With TASK, we obtain for hexagonal Ba3CaRu2O9 in P63/mmc, hexagonal (remark: not the ground state) a highest spin moment of any atom of 1.365 μ_B.